Calculated properties

Compound & Symmetry & System & Functional & Remark & Result \\
\hline
aqueous-phase attack of the HF2⁻ ion that cleaves the Si–N bond of Si(OH)3-NHSi(OH)3 (a cluster representing silicon nitride) & - & plus 3 explicit H2O, etchant conc. 1 M, proceeding associatively & LC-ωPBE-D3(BJ)/SMD//B3LYP-D4 & this method missed its lab check; ωB97M-V's Si-N barriers are far below those from measured etch rates & largest free energy barrier at 25 °C measured from the reactants or any preceding minimum 49.7 kJ mol⁻¹; common logarithm of the transition-state theory (TST) rate per bond per second in 1 molar etchant at 25 °C 4.1 \\
4H-SiC(0001) with a single hydrogen atom chemisorbed on each first-layer Si atom & - & etch step (*C)3SiH + F2(g) → (*C)2SiHF + *CF (F2 breaking the Si-C back bond), periodic slab with a lateral area of 0.98 nm² & r2SCAN+rVV10 & on the hexagonally stacked one of this polytype's two terraces & calculated thin-slab bandgap (before the etch step, surface states included) 2.84 eV \\
cubic BP & - & C_i & r2SCAN with HSE06 band edges & a lower state may be missing & most positive thermodynamically stable charge state 1 e; lowest value of q among the stable charge states -1 e \\
lead-doped tetragonal HfO2 (space group P42/nmc) with Pb on 9.38% of its cation sites and compensating vacancies on 4.69% of its O sites & - & zero pressure, one Hf29Pb3O61 SQS & HSE06 on r2SCAN+rVV10 geometries & the same calculation in r2SCAN+rVV10 missed its lab check; the tetragonal cell is distorted, and is tetragonal only on average & ΔE vs. Pca2_1 -15.7 meV per formula unit \\
densified a-SiO2 with one extra Cu atom & - & q = +1, mean over supercells & PBEsol on r2SCAN geometries & not checked against measurements; the glass is a bond-switching model & overall barrier to travel 10 Å from the most stable position 0.70 eV \\
bare RuAl (110) substrate & - & Si atom (bonded to 4 F, and to 2 Ru of the surface) of intact adsorbed SiF4, at a coverage of 1.00/nm² & RPBE ΔSCF on r2SCAN+rVV10 geometries & not checked against measurements; partly dissociated, with a bond stretched by over 18%; at best metastable, as a reacted form is lower & Si 2p3/2 CLS relative to Si coordinated to 4 F in an isolated SiF4 molecule, with the pre-adsorption surface work function added -5.17 eV \\
amorphous In-Ga-Zn-O (In:Ga:Zn = 3:1:1) & - & Ga atom (neighbours O at 1.86, 1.87, 1.94 and 1.96 Å; H at 1.67 Å; nearest metal Ga at 3.07 Å; 1.67 Å from the defect) at interstitial H (charge -1; as H on metal; nearest metals Ga at 1.7 Å, In at 1.8 Å, Zn at 2.7 Å, In at 3.2 Å and In at 3.3 Å) & r²SCAN & not checked against measurements; a learned potential made the glass; usually not the lowest form at this charge; without the cell's charged background, about 0.2 eV higher per unit of positive charge; with the core hole its sign may differ & initial-state ΔBE(Ga 1s) vs. the Ga mean in the defect-free film -0.14 eV; Ga 1s binding energy shift in the initial-state approximation, relative to the same atom without the defect -0.27 eV \\
propane adsorbed on hydroxylated α-Al2O3(0001), with 15.3 bridging OH per nm² & - & coverage 0.73 per nm², intact & r2SCAN+rVV10 & - & Bader charge on the adsorbate (net, positive for electron loss) 0.00 e; vacuum level shift upon adsorption -0.01 eV \\
diamond cubic Si & - & Va_Si-N_Si pair, M_tot = 0 μ_B at q = +1, M_tot = 1 μ_B at q = 0 & HSE & such barriers missed their lab check, and real ones can be far lower & ΔEb for h⁺ capture (Marcus), initial charge state 0 0.00 eV \\
dissociation of adsorbed CH2CO into adsorbed CH2C and O on Ru(0001) & - & - & RPBE//rev-vdW-DF2 & not checked against measurements & reaction energy E_rxn, non-interacting separate adsorbates -0.97 eV \\
hydroxylated monoclinic HfO2(-111) surface (2.3 terminal OH/nm², 2.3 bridging OH/nm²) & - & C atom (bonded to 2 H, C and Si) of intact adsorbed Si(nPr)Cl3, at a coverage of 0.76/nm² & HSE06 ΔSCF on r2SCAN+rVV10 geometries & not checked against measurements; at best metastable, as a reacted form is lower & core-level C 1s binding-energy shift (relative to C bonded to 2 H, C and Si in gaseous Si(nPr)Cl3) -1.26 eV \\
tetragonal Hf0.5Zr0.5O2 (P42/nmc) whose cation sites are 12.5% Y and 6.25% Ge and whose O sites are 3.12% vacant for charge compensation & - & zero pressure, one Hf13Zr13Y4Ge2O62 SQS & r²SCAN & not checked against measurements; the tetragonal cell is distorted, and is tetragonal only on average & mean electronic dielectric constant 4.70 \\
gas-phase ion-pair formation e⁻ + Cu(CNMe) → Cu⁺ + CNMe⁻ (as loosely held pieces) + e⁻ & - & CNMe: methyl isocyanide & r2SCAN-D4//ωB97X-D3(BJ) & not checked against measurements & thermodynamic threshold energy at 0 K 9.51 eV \\
lutetium nickel germanide LuNiGe & Pnma & r2SCAN-relaxed structure, b < a < c & LAK + Boltzmann transport with a constant mean free path & the same calculation in r2SCAN missed its lab check; so anisotropic that a polycrystal's value can lie far from the mean & apparent carrier concentration from the magnitude of the mean Hall coefficient at 295 K 2.31 ×10²² cm⁻³; 295 K Hall mobility per nm of MFP 1.67 cm²/(V s) \\
gas-phase dissociative ionization e⁻ + Ga(allyl)Me → GaMe + allyl⁺ + 2 e⁻ & - & - & ωB97M-V//ωB97X-D3(BJ) & not checked against measurements & thermodynamic threshold energy at 0 K 8.74 eV \\
P substituting for Al at the Σ7 (321)[-111] symmetric tilt grain boundary in CsCl-type NiAl & - & 1.09 solute atoms per nm² & PBEsol + Landauer transport & the same calculation in r2SCAN missed its lab check on pure metals' clean boundaries; may not be converged & change in specific resistance relative to the clean grain boundary 0.080 fΩ m²; resistance-area product 0.789 fΩ m²; mean electron reflectance 45.3 %; Landauer conductance per unit area 0.5736 ×10¹⁵ S/m² \\